compound, symmetry, case, functional, DOS within ~0.4 eV of E_F [states/eV per atom]
As2 Si1 Ti3 Zr3, "P31m, #157", "Bi incorporated on the As sublattice (Bi_As), 1 in every 6 substituted", DFT-HSE06, 0.362